Calculated properties

[r²SCAN+rVV10] Gd,Si-codoped polar orthorhombic (Pca2_1) Hf0.5Zr0.5O2 with Gd on 12.5% and Si on 6.25% of the cation sites and compensating vacancies on 3.12% of the O sites, stress-free, one quasi-random Hf13Zr13Gd4Si2O62 cell, single domain, axis 1 the long one and 3 along the polarization as counted from fluorite (remark: not checked against measurements; a more distorted form of the stress-free polar phase is lower): stiffness coefficient C44 = 64 GPa, stiffness coefficient C55 = 63 GPa, stiffness coefficient C66 = 94 GPa
[PBEsol] cation-codoped polar orthorhombic ZrO2 containing La (12.5% of cation sites) and Mo (6.25% of cation sites), stress-free, one quasi-random Zr26La4Mo2O64 cell, single domain, axis 1 the long one and 3 along the polarization as counted from fluorite (remark: not checked against measurements): stiffness coefficient C44 = 64 GPa, stiffness coefficient C55 = 53 GPa, stiffness coefficient C66 = 85 GPa
[LDA] Pca2_1 HfO2:Mg with 3.12% Mg on the cation sublattice and 1.56% compensating plus 1.56% uncompensated V_O on the O sublattice, stress-free, one quasi-random Hf31MgO62 cell, single domain, axis 1 the long one and 3 along the polarization as counted from fluorite (remark: not checked against measurements): stiffness coefficient C44 = 88 GPa, stiffness coefficient C55 = 92 GPa, stiffness coefficient C66 = 129 GPa
[r²SCAN+rVV10] La-doped polar orthorhombic HfO2 (Pca2₁) with La on 6.25% of cation sites, compensating vacancies on 1.56% of O sites, and the dopants filling adjacent cation planes normal to b in turn, stress-free, Hf30La2O63 cell, single domain, axis 1 the long one and 3 along the polarization as counted from fluorite (remark: not checked against measurements): stiffness coefficient C44 = 94 GPa, stiffness coefficient C55 = 85 GPa, stiffness coefficient C66 = 121 GPa
[LDA] polar orthorhombic (Pca21) HfO2 with Tm on 6.25% of the cation sites and compensating vacancies on 1.56% of the O sites, stress-free, one quasi-random Hf30Tm2O63 cell, single domain, axis 1 the long one and 3 along the polarization as counted from fluorite (remark: not checked against measurements): stiffness coefficient C44 = 90 GPa, stiffness coefficient C55 = 90 GPa, stiffness coefficient C66 = 128 GPa
[r²SCAN+rVV10] polar orthorhombic (Pca21) HfO2 with La on 6.25% of the cation sites and H on 3.12% of the anion sites, stress-free, one quasi-random Hf30La2O62H2 cell, single domain, axis 1 the long one and 3 along the polarization as counted from fluorite (remark: not checked against measurements): stiffness coefficient C44 = 95 GPa, stiffness coefficient C55 = 90 GPa, stiffness coefficient C66 = 126 GPa
[r2SCAN] cation-codoped polar orthorhombic HfO2 containing Ba (3.12% of cation sites) and Mo (3.12% of cation sites), stress-free, one quasi-random Hf30BaMoO64 cell, single domain, axis 1 the long one and 3 along the polarization as counted from fluorite (remark: not checked against measurements): stiffness coefficient C44 = 88 GPa, stiffness coefficient C55 = 76 GPa, stiffness coefficient C66 = 118 GPa